Computed values

formula	space group	case	method	lowest PBEsol frequency among zone-center optical phonons and cell-doubling modes [cm-1]
BaAg3CuS3	Cmcm	element: Cu	PBEsol	-16
Cs$_3$KTe$_2$	Cmcm, No. 63	element: Cs	PBEsol	-11
CsYMgTe$_3$	Cmcm, No. 63	element: Cs	PBEsol	15
CsAc$_2$CuTeS$_3$	Cmcm, No. 63	element: Cu	PBEsol	-57